Task: estimate the r²SCAN molecular dynamics result for the recoil ejection of F from the surface of α-quartz SiO2(0001) with 9.7 F per nm² (kick along the outward normal to the F atom, which has 1 F-Si bond to the surface and is outermost, 1.44 nm² cell at 0 K, one trajectory after a recoil of 8.681 eV).
Answer: normal kinetic energy of the F atom at 5.97 fs 6.77 eV, normal kinetic energy of the F atom at 13.07 fs 4.28 eV, normal kinetic energy of the F atom at 22.09 fs 2.43 eV, normal kinetic energy of the F atom at 33.62 fs 1.46 eV, normal kinetic energy of the F atom at 47.55 fs 1.02 eV and normal kinetic energy of the F atom at 63.38 fs 0.80 eV

Q: What does GGA-PBEsol give for Ag at the Σ7(111) twist GB in fcc Cu (solute concentration at the boundary of 1 atom/1.16 nm²) (remark: the same calculation in r2SCAN missed its lab check)?
A: The segregation energy at the preferred site with respect to the substitutional position in bulk Cu (negative = exothermic) is -0.16 eV.

Q: What does PBE0-D3(BJ)//ωB97X-D3(BJ) give for the gas-phase dissociative ionization e⁻ + GeMe3(OSiH3) → GeMe2(OSiH3)⁺ + CH3 + 2 e⁻ (remark: not checked against measurements)?
A: The 0 K thermochemical limit for the reaction is 9.82 eV.

Task: estimate the r²SCAN result for an interstitial Ir atom in 4H-silicon carbide (#186) (charge-state-specific ground-state geometry) (remark: not checked against measurements).
Answer: P_min (q = 0), lowest principal value of the elastic dipole tensor Pij (P > 0 for expansion) 25.2 eV, second-largest principal component of the elastic dipole tensor for charge state 0 (positive if the defect expands the lattice) 28.5 eV and P1 in the 0 charge state (elastic dipole principal values ordered P1 ≥ P2 ≥ P3, positive for dilatation of the crystal) 38.0 eV